Formula	Space group	Case	Method	Remark	Result
Cu₃Ga₂Y	P6₃/mmc	germanium at the gallium position, 1 out of 12	r2SCAN	-	N(E) within ~0.4 eV of E_F 0.392 states/eV per atom
TiPtSe3Te	P3m1	neutral Se vacancy (site 1 of 3), 24-atom cell	r2SCAN+D3(BJ)	doubtful: the average over energy may be far from the value at the Fermi level itself, and can even change the other way	N(E) within ~0.4 eV of E_F 0.477 states/eV per atom
Ag₃S₈Ti₃	R3̄m	-	HISS+SOC	-	N(E) within ~0.4 eV of E_F 0.241 states/eV per atom
CrPPt₅	P4/mmm	neutral chromium antisite on the platinum site (12-fold site), 28-atom simulation cell	r2SCAN	-	N(E) within ~0.4 eV of E_F 0.681 states/eV per atom; spin polarization near E_F 63.54 %; total spin magnetic moment of the cell 18.31 μ_B; maximum local spin moment 3.556 μ_B
A15 AuTi₃	-	tantalum at the titanium position, 1 out of 24	HSE06	-	N(E) within ~0.4 eV of E_F 0.612 states/eV per atom
Fe₆GaN₂Ni	Fm3̄m	-	PBEsol	-	N(E) within ~0.4 eV of E_F 1.071 states/eV per atom; spin polarization near E_F -17.90 %; maximum local spin moment 1.467 μ_B
HfSbSe₄	C2/m	-	rev-vdW-DF2	-	N(E) within ~0.4 eV of E_F 0.349 states/eV per atom
As₂Ga₃In₄Sb₅	P1	-	r2SCAN-L	-	N(E) within ~0.4 eV of E_F 0.515 states/eV per atom
AlCa₂Ge₃Pd₄	P4̄m2	neutral vacancy on the palladium sublattice (site 3 of 3), 30-atom simulation cell	rev-vdW-DF2	-	N(E) within ~0.4 eV of E_F 0.514 states/eV per atom
BrO₄Sb₂Yb	P4/mmm	-	HSE06	-	N(E) within ~0.4 eV of E_F 0.220 states/eV per atom
Ba₂CrMoO₆	Fm3̄m	aluminum at the molybdenum position, 1 out of 4	r2SCAN+rVV10	-	N(E) within ~0.4 eV of E_F 0.098 states/eV per atom; spin polarization near E_F -85.50 %; total spin magnetic moment of the cell 11 μ_B; maximum local spin moment 2.432 μ_B
Al₅Cu₄GaSc₂	Cmmm	-	r2SCAN+SOC	-	N(E) within ~0.4 eV of E_F 0.278 states/eV per atom; energy relative to the composition-weighted average of ScCu₂Al₃ and ScCu₂Ga₃ in their P6/mmm forms -7.338 meV/atom
B₄Ta₃	Immm	-	OFR2	-	N(E) within ~0.4 eV of E_F 0.272 states/eV per atom
FeHf₃Rh₂	P4/mmm	nickel at the rhodium position, 1 out of 8	r2SCAN	-	N(E) within ~0.4 eV of E_F 0.671 states/eV per atom; spin polarization near E_F 10.76 %; maximum local spin moment 1.666 μ_B
Ca4PdPt3In2	P1	-	r2SCAN+SOC	-	N(E) within ~0.4 eV of E_F 0.365 states/eV per atom
InNi₄Sb	Cmcm	-	vdW-DF-C09	-	N(E) within ~0.4 eV of E_F 0.685 states/eV per atom
AgAu₂Sn	P4/mmm	cadmium at the silver position, 1 out of 8	r2SCAN+SOC	-	N(E) within ~0.4 eV of E_F 0.292 states/eV per atom
Au₂CaIn₂Sr	C2/m	-	PBEsol	-	N(E) within ~0.4 eV of E_F 0.547 states/eV per atom
La₂SbTe₃	P4/nmm	neutral vacancy on the tellurium sublattice (site 3 of 3), 24-atom simulation cell	LDA	doubtful	N(E) within ~0.4 eV of E_F 0.289 states/eV per atom
LaPdAgSn2	P4/nmm	neutral Pd vacancy, 30-atom cell	HSE06	-	N(E) within ~0.4 eV of E_F 0.363 states/eV per atom
HfN₅Ti₄	I4/mmm	tantalum at the hafnium position, 1 out of 5	r2SCAN+SOC	-	N(E) within ~0.4 eV of E_F 0.411 states/eV per atom
MnNiSn	F4̄3m	cobalt at the nickel position, 1 out of 8	HSE06	-	N(E) within ~0.4 eV of E_F 0.392 states/eV per atom; spin polarization near E_F -14.94 %; total spin magnetic moment of the cell 32.85 μ_B; maximum local spin moment 4.139 μ_B
ScSn₂Zr₃	P4̄m2	antimony at the tin position, 1 out of 8	LDA	-	N(E) within ~0.4 eV of E_F 0.911 states/eV per atom
HfRh6Sn	P4/mmm	-	BEEF-vdW	-	N(E) within ~0.4 eV of E_F 0.937 states/eV per atom
Mo₄NbTa₃	P4/mmm	titanium at the tantalum position (site 3 of 3), 1 out of 12	r2SCAN	-	N(E) within ~0.4 eV of E_F 0.779 states/eV per atom
L12 Fe₃Ga	-	zinc at the iron position, 1 out of 24	HSE06	-	N(E) within ~0.4 eV of E_F 0.350 states/eV per atom; spin polarization near E_F -28.77 %; total spin magnetic moment of the cell 60.28 μ_B; maximum local spin moment 2.884 μ_B
Al₃Ca₂Pt	P6₃/mmc	neutral vacancy on the platinum sublattice, 36-atom simulation cell	HSE06	-	N(E) within ~0.4 eV of E_F 0.303 states/eV per atom
Al₆CuPt₃	P3m1	neutral boron interstitial, 40-atom simulation cell	r2SCAN-L	-	N(E) within ~0.4 eV of E_F 0.189 states/eV per atom
ScRh3B2	P6/mmm	-	LDA	-	N(E) within ~0.4 eV of E_F 0.460 states/eV per atom
Rb2Mo3As3	P-6m2	-	LDA	-	N(E) within ~0.4 eV of E_F 0.550 states/eV per atom
Mo₂NbTi	P4/mmm	lead at the molybdenum position, 1 out of 16	r2SCAN+rVV10	-	N(E) within ~0.4 eV of E_F 1.009 states/eV per atom
Ge₂PtZr₆	P31m	neutral platinum antisite on the germanium site, 27-atom simulation cell	rev-vdW-DF2	-	N(E) within ~0.4 eV of E_F 0.994 states/eV per atom